DFT results

Q: What does hybrid DFT (HSE06) give for monoclinic Br1 C9 Si10 (Cm) (pair in the far arrangement) (remark: doubtful: it includes the strain energy of another functional's geometry)?
A: The interaction energy of the pair (negative for attraction) is -0.455 eV.

Q: What does HSE12s give for the (100) surface of orthorhombic Ca<sub>2</sub>SnO<sub>4</sub> (calcium tin oxide) (Pbam) (8.6 Å thick)?
A: The computed band gap is 3.14 eV.
In experiments on bulk Ca2SnO4 (Pbam), the band gap is 5.05 eV.

Task: estimate the PBEsol+D3 result for the (11-20) surface of HgSbP (P3m1) (5.8 Å film).
Answer: ionization potential 4.48 eV

Task: estimate the hybrid DFT (HSE06) result for the (110) surface of monoclinic Y<sub>2</sub>Sc<sub>2</sub>AlN<sub>5</sub> (yttrium scandium aluminum nitride) (C2/m) (12.1 Å thick).
Answer: electron affinity 1.92 eV

Q: What does PET-MAD-S 1.6 (machine-learned potential) give for tetragonal intermetallic Pt<sub>2</sub>AgGa<sub>2</sub> (P4/mbm)?
A: The lowest optical phonon at the zone centre (negative if imaginary) is -28.84 cm⁻¹.

Q: What does DFT-PBEsol give for a Co-for-Cu substitution in cubic intermetallic Ag<sub>7</sub>Cu (Fm-3m) (on 1 of 4 sublattice sites)?
A: The lattice constant a is 8.010 Å, the mean distance from the doped site to its 12 nearest neighbours is 2.826 Å and the change in volume per atom is -0.155 %.

Task: estimate the hybrid DFT (HSE06) result for hexagonal intermetallic TaRh<sub>3</sub> (P6<sub>3</sub>/mmc).
Answer: formation energy -0.76 eV/atom

Q: What does r²SCAN+SOC give for neutral Hf on the Ta site in hexagonal HfTa<sub>2</sub>Nb<sub>3</sub>N<sub>6</sub> (hafnium tantalum niobium nitride) (P-6m2) (48-site supercell)?
A: The density of states within about 0.4 eV of the Fermi level is 0.220 states/eV per atom.

Q: What does DFT (r2SCAN) give for the (110) surface of tetragonal intermetallic Hf<sub>2</sub>MnIr (P4/mmm) (6.7 Å thick)?
A: The surface energy is 1.93 J/m2.

Task: estimate the r²SCAN+rVV10 result for a neutral H interstitial in cubic PdBiTe (palladium bismuth telluride) (P2<sub>1</sub>3) (24-atom simulation cell, with respect to the elemental phases) (remark: doubtful: it includes the strain energy of another functional's geometry).
Answer: formation energy 0.55 eV

Q: What does DFT (r2SCAN) give for orthorhombic Au1 Ni8 Pt8 Sc4 Zn3 (Fmm2)?
A: The computed band gap is 0.00 eV.

Task: estimate the hybrid DFT (HSE06) result for rhombohedral RbHoS<sub>2</sub> (rubidium holmium sulfide) (R-3m) (remark: not the ground state).
Answer: magnetic moment 1.00 μB/atom

Q: What does N12 give for an In-for-Ga substitution in rhombohedral intermetallic Y<sub>4</sub>PdAg<sub>2</sub>Ga (R-3m) (on 1 of 4 sublattice sites) (remark: doubtful: it includes the strain energy of another functional's geometry)?
A: The substitution energy is 0.30 eV.

Task: estimate the hybrid DFT (HSE06) result for the (010) surface of monoclinic intermetallic Ca<sub>3</sub>Co<sub>4</sub>Ga<sub>2</sub> (C2/m) (8.2 Å thick) (remark: doubtful).
Answer: work function 3.24 eV

Task: estimate the DFT (r2SCAN) result for orthorhombic ScCoP (scandium cobalt phosphide) (Pnma).
Answer: density of states within about 0.4 eV of the Fermi level 0.661 states/eV per atom

Q: What does hybrid DFT (HSE06) give for trigonal PtTe<sub>2</sub> (platinum telluride) (P-3m1)?
A: The density of states within about 0.4 eV of the Fermi level is 0.303 states/eV per atom.

Task: estimate the DFT (r2SCAN) result for a neutral O interstitial in Ta2W2VC5 (I4/mmm) (50-atom cell, from the pure elements) (remark: doubtful: the cells may differ in a second way, such as a distortion that only some of them made, so their differences needn't come from the stated change).
Answer: formation energy 2.46 eV

Task: estimate the PET-OMat-S (machine-learned potential) result for a neutral S vacancy defect (site 1 of 4) in rhombohedral HgZn<sub>2</sub>S<sub>3</sub> (mercury zinc sulfide) (R3) (24-atom simulation cell, with respect to the elemental phases).
Answer: formation energy 1.57 eV

Task: estimate the LAK result for trigonal As4 Au4 C8 Ta1 Zr15 (P3m1).
Answer: density of states within about 0.4 eV of the Fermi level 0.478 states/eV per atom

Q: What does PET-OMat-S (machine-learned potential) give for trigonal MgZrSb<sub>2</sub> (magnesium zirconium antimonide) (P-3m1)?
A: The lowest optical phonon at the zone centre (negative if imaginary) is 113.2 cm⁻¹.

Q: What does PET-MAD-S 1.6 (machine-learned potential) give for the (111) surface of cubic Y<sub>6</sub>Al<sub>2</sub>N (yttrium aluminum nitride) (Fm-3m) (5.5 Å thick)?
A: The surface energy is 1.09 J/m2.

Task: estimate the DFT (r2SCAN) result for a Fe-for-Ga substitution (site 2 of 3) in monoclinic Al1 As5 B1 Ga3 (Cm) (on 1 of 15 sublattice sites).
Answer: lattice constant a 12.85 Å, lattice constant b 3.868 Å, lattice constant c 9.535 Å, mean distance from the doped site to its 4 nearest neighbours 2.410 Å and change in volume per atom -0.098 %

Task: estimate the DFT-PBEsol result for the (100) surface of Rh2CoSn (I4/mmm) (4.0 Å film).
Answer: magnetic moment 0.74 μB/atom

Q: What does DFT (r2SCAN) give for the (100) surface of In5P4As (I-4) (14.0 Å film)?
A: The computed smallest direct gap is 1.346 eV.

Q: What does DFT-PBEsol give for a P-for-Te substitution in tetragonal ordered Mg<sub>0.25</sub>Hg<sub>0.75</sub>Te (I-42m) (on 1 of 16 sublattice sites)?
A: The computed gap between filled and empty levels is 0.000 eV.

Task: estimate the DFT-PBEsol result for orthorhombic Sb3 Sc4 Se1 (Pmm2).
Answer: density of states within about 0.4 eV of the Fermi level 0.401 states/eV per atom

Task: estimate the BLYP result for the (100) surface of orthorhombic intermetallic Au<sub>2</sub>Cu (Pnma) (8.3 Å thick) (remark: doubtful: it includes the strain energy of another functional's geometry).
Answer: surface energy 0.42 J/m2

Q: What does HSE03 give for the (10-10) surface of hexagonal intermetallic Be<sub>2</sub>Ru (P6<sub>3</sub>/mmc) (11.2 Å thick)?
A: The density of states within about 0.2 eV of the Fermi level is 0.542 states/eV per atom.

Task: estimate the DFT (r2SCAN) result for Hf6PtBi (Pm-3).
Answer: lattice constant a 5.502 Å

Task: estimate the hybrid DFT (HSE06) result for the (010) surface of monoclinic Ca2 Cr1 O6 Sb1 (P2<sub>1</sub>/c) (11.0 Å thick).
Answer: largest spin moment on one atom 2.533 μB

Q: What does DFT (r2SCAN) give for Pb substituting for Cu (site 1 of 2) in Cu3AsS4 (Pmn21) (1 in 12)?
A: The substitution energy is 0.92 eV.

Q: What does DFT (r2SCAN) give for the (100) surface of tetragonal intermetallic WFe<sub>2</sub>Ni (I-4m2) (3.6 Å thick)?
A: The magnetic moment is 1.36 μB/atom.